cubic nickel in Fm-3m, no. 225, spin-unpolarized by DFT (PBE) (remark: doubtful: it includes the strain energy of another functional's geometry) -> total energy minus that of the run with ferromagnetic starting moments 60.30 meV per Ni atom
Mo2SeTe3, 2D form, -0.5% in-plane uniaxial strain perpendicular to the shortest lattice vector by optB88-vdW (remark: doubtful) -> ionization energy 5.04 eV